DFT results

scalar-relativistic MP2 run on N–Mn pair (neutral atoms, isolated), lowest electronic state found, relative to the separated-atom limit (remark: not checked against measurements) finished: interatomic potential energy U(r) at r = 0.125 Å = 8681.8 eV, interatomic potential energy U(r) at r = 0.15 Å = 6328.4 eV, interatomic potential energy U(r) at r = 0.2 Å = 3627.5 eV, interatomic potential energy U(r) at r = 0.25 Å = 2238.0 eV, interatomic potential energy U(r) at r = 0.3 Å = 1471.1 eV, interatomic potential energy U(r) at r = 0.35 Å = 1020.1 eV
PBEsol run on polar orthorhombic (Pca21) HfO2 with Al on 6.25% of the cation sites and compensating vacancies on 1.56% of the O sites, with the dopants filling adjacent cation planes in turn, normal to the polar phase's b axis, stress-free, Hf30Al2O63 cell, single domain, axis 1 the long one and 3 along the polarization as counted from fluorite (remark: not checked against measurements) finished: piezoelectric charge coefficient (d33) = -2.6 pm/V, piezoelectric charge coefficient (d31) = -5.6 pm/V, piezoelectric charge coefficient (d32) = -1.3 pm/V, piezoelectric charge coefficient (d15) = -4.5 pm/V, piezoelectric charge coefficient (d24) = 8.5 pm/V, thin-film piezoelectric coefficient d33,f along c, substrate-clamped = -4.30 pm/V
r2SCAN+rVV10//rev-vdW-DF2 run on cyclic adsorbate cyclo[C(CH)CHCHCHCH] on a Rh(211) slab (remark: the same calculation in rev-vdW-DF2 missed its lab check; the slab's lower magnetic state isn't used) finished: formation energy relative to CH4(g) and H2(g) = 5.56 eV
r2SCAN-D4//PBE0-D3(BJ) run on the gas-phase reaction BF3(SMe2) → BF3 + Me2S (remark: this method missed its lab check) finished: reaction enthalpy for bond cleavage at 298 K = 50.1 kJ mol⁻¹
a mean-field microkinetic model on rev-vdW-DF2 (worse than guessing on published processes) run on NiCl2/Si2H6 thermal ALD of NiSi2 (NiCl2 dosed first) on Si-terminated NiSi2(111), doses: 10 Pa for 2 s then 100 Pa for 10 s, with 5 s purges (remark: this model missed its lab check; growth from the precursor alone may be false; some by-products' volatility is assumed; saturation is unsure, as dense layers rebuild the surface; self-limited growth; the amount may depend on the film's assumed reach; growth may be false, as a reactant would probably just condense) finished: net growth per cycle of nickel at a deposition temperature of 200 °C = 19 atoms/nm², net growth per cycle of silicon at a deposition temperature of 200 °C = 38 atoms/nm²
LDA run on Ti-substituted HfO2 with the tetragonal P42/nmc structure and an Ti cation fraction of 6.25%, epitaxially strained to the (001) plane of the polar phase at -3% biaxial strain, in its own lowest-energy orientation, single Hf30Ti2O64 SQS (remark: not checked against measurements; the tetragonal cell is distorted, and is tetragonal only on average) finished: shortest edge length of the pseudo-cubic unit cell = 4.809 Å, pseudocubic lattice parameter b_pc, with a_pc ≤ b_pc ≤ c_pc = 5.015 Å, long-axis lattice parameter of the pseudocubic cell = 5.204 Å
DD-PBE0 on HSE06 geometries run on β-trisilicon tetranitride, interstitial silicon, q = +1, S = 1/2, approximately S6 symmetry finished: net unpaired spin on all nitrogen atoms combined = 0.28 electrons, net unpaired spin on all silicon atoms combined = 0.72 electrons
LAK on r2SCAN geometries run on low-density amorphous InGaZnO4 (4.75 g/cm³), O atom (bonded to 1 In, 1 Ga and 1 Zn; 3.21 Å from the defect) at an O vacancy holding one H (charge -1; as H on metal; the missing O was bonded to 1 In and 2 Ga; nearest metals Ga at 1.6 Å, Ga at 1.8 Å, In at 2.3 Å, Zn at 3.2 Å and Zn at 3.2 Å) (remark: such values missed their lab check; a learned potential made the glass; metals trap two of the electrons, and in HSE06 such forms are almost never as stable as charge +1) finished: ¹⁷O quadrupole coupling constant (C_Q) = 4.92 MHz